DFT results

According to HSE06 hybrid DFT, lutetium disilicide (LuSi2) (I4_1/amd) has a calculated band gap of 0.00 eV.
At the HSE06 hybrid DFT level, Mg2SnSiP4 (I-4) shows a calculated band gap of 2.33 eV.
According to B1WC, the yttrium zinc titanium oxide Y2ZnTiO6 (R-3) has a calculated band gap of 4.72 eV.
According to HSE06 hybrid DFT, the Y-Au-Ag-In compound YAuAgIn (F-43m) has a calculated band gap of 0.00 eV.
At the DD-RSH-CAM level, MgZn7S6Se2 (P3m1) (keeping the CdZn7S6Se2 lattice) shows a calculated band gap of 3.37 eV.
At the LAK level, SeP2O6F2 (P-3) shows a calculated band gap of 4.34 eV.
According to HSE06 hybrid DFT, the tantalum tungsten molybdenum nitride Ta2W2MoN5 (P3m1) has a calculated band gap of 0.00 eV.
According to HSE06 hybrid DFT, the zirconium sulfide Zr2S (P6_3/mmc) ([0001] axis strained uniaxially by -1.5%) has a calculated band gap of 0.00 eV.
At the HSE06 hybrid DFT level, the barium gold thallium oxide Ba2AuTlO4 (P4/mmm) (keeping the Ba2AuInO4 lattice) (remark: doubtful) shows a calculated band gap of 0.35 eV.
At the GLLB-SC level, LiBa4CuC2O10 (I-42m) shows a calculated band gap of 2.29 eV.
According to HSE06 hybrid DFT, the calcium magnesium antimonide CaMg5Sb4 (P-3m1) has a calculated band gap of 0.79 eV.
At the RS-DDH level, rhombohedral barium titanate ((10-10) in-plane biaxial strain of +1%) shows a calculated band gap of 3.88 eV. In experiments on unstrained BaTiO3 (perovskite, P4mm), the band gap is 3.3 eV (approximate).
According to HSE06 hybrid DFT, Li2Mg2AsP (P-4m2) (2 + 2 superlattice) has a calculated band gap of 2.04 eV.
According to DD-RSH-CAM, the tin magnesium oxide Sn3MgO4 (Amm2) ([010]–[100] shear strain: +3%) has a calculated band gap of 1.78 eV.
At the r2SCAN+rVV10 level, the Mn-Au-Ga compound MnAu2Ga (Fm-3m) (under uniaxial strain of +2.4% in the [110] direction, other dimensions fixed) shows a calculated band gap of 0.00 eV.
At the HSE12 level, Rb3ClBr2 (Immm) shows a calculated band gap of 5.89 eV.
According to HSE06 hybrid DFT, TaNbRu4Rh2 (P4/mmm) has a calculated band gap of 0.00 eV.
According to r2SCAN meta-GGA, Al3P2As (Imm2) (+1.6% biaxial strain in the (001) plane) has a calculated band gap of 1.69 eV.
According to BLYP, In5P2AsBi2 (R3m) (keeping the In5P2AsSb2 lattice) has a calculated band gap of 0.00 eV.
According to vdW-DF2, the La-Sc-Ga compound LaScGa2 (Cmmm) has a calculated band gap of 0.00 eV.
At the r2SCAN meta-GGA level, the mercury bismuth fluoride HgBi2F8 (C2/m) shows a calculated band gap of 3.72 eV.
At the AM05 level, the silver mercury gallium selenide AgHg2GaSe4 (I-42m) shows a calculated band gap of 0.00 eV.
At the DD-r2SCANH level, CuAgAl2Se2Te2 (P1) shows a calculated band gap of 2.32 eV.
According to vdW-DF-cx, VGeP (P4/nmm) has a calculated band gap of 0.00 eV.